DFT results

Calculations on the (0 1 0) surface of In₂Te₃ [Imm2] (terminated by In over Te, from the bulk band edges) with r2SCAN+rVV10 yield a conduction band minimum below the vacuum level of 4.62 eV.
With r²SCAN, we obtain for the (010) surface of LiGaSiO4 [Pna21] (ending in Li (out of LiGa) over O, SiO2, O, Ga (out of LiGa) and LiGa, from the bulk band edges) a conduction band minimum below the vacuum level of 2.69 eV.
Calculations on the (1 0 1̄) surface of Ga₃AlN₄ [Cm] (terminated by GaAlN₂ over Ga₂N₂, from the bulk band edges) with HSE06 yield a conduction band minimum below the vacuum level of 2.73 eV.
Calculations on the (0 1 0) surface of Ba₄P₂O [Cmce] (terminated by Ba over P, from the bulk band edges) with HSE06 yield a conduction band minimum below the vacuum level of 1.77 eV.
With r²SCAN, we obtain for the (1 0 0) surface of InAl₄S₇ [Pmn2₁] (terminated by AlS₂ over AlS, from the bulk band edges) a conduction band minimum below the vacuum level of 5.25 eV.
With HSE06, we obtain for the (101̄1) surface of KAsF₆ [R3̄m] (terminated by half a layer of K over 2 F, from the bulk band edges) a conduction band minimum below the vacuum level of 1.34 eV.
Calculations on the (0 0 1) surface of R-Nb₂O₅ (terminated by O over Nb, from the bulk band edges) with r²SCAN yield a conduction band minimum below the vacuum level of 5.91 eV. In experiments on Nb2O5 (phase not stated), the electron affinity is 4.33 eV.
With r2SCAN+U, we obtain for the (001) surface of WOF3 [P212121] (ending in half a plane of F over W, from the bulk band edges) a conduction band minimum below the vacuum level of 6.03 eV.
With HSE06, we obtain for the (0 1 1) surface of La₄Al₂O₉ [P2₁/c] (terminated by O over O and 2 Al, from the bulk band edges) a conduction band minimum below the vacuum level of 0.72 eV.
Calculations on the (1 0 1) surface of Cu₂BeGeS₄ [I4̄2m] (terminated by half a layer of Be over S, from the bulk band edges) with r²SCAN yield a conduction band minimum below the vacuum level of 4.85 eV.
With HSE06, we obtain for the (010) surface of Ba2Cu(OH)6 [P21/c] (ending in H over half a plane of O4H2 and BaH, from the bulk band edges) a conduction band minimum below the vacuum level of 0.92 eV.
Calculations on the (20-1) surface of La2(SO4)3 [C2/c] (ending in half a plane of O over O, La, O, O, S, O, SO2, O, S, O, O, La, O, 2 O and O, from the bulk band edges) with r²SCAN yield a conduction band minimum below the vacuum level of 2.94 eV.
With HSE06, we obtain for the (001) surface of CdZn3Se4 [P-4m2] (ending in half a plane of Zn over Se, Zn, Se and Zn, from the bulk band edges) a conduction band minimum below the vacuum level of 3.87 eV.
With r²SCAN, we obtain for the (101̄7) surface of CaBiO₃ [R3] (terminated by CaO over O, from the bulk band edges) a conduction band minimum below the vacuum level of 4.41 eV.
With HSE06, we obtain for the (1 1 0) surface of Li₅TaO₅ [C2/m] (terminated by half a layer of O over Li, from the bulk band edges) a conduction band minimum below the vacuum level of 1.34 eV.
With r2SCAN+rVV10, we obtain for the (10-11) surface of Zn2P2Se6 [R-3] (ending in Se over Zn, from the bulk band edges) a conduction band minimum below the vacuum level of 4.02 eV.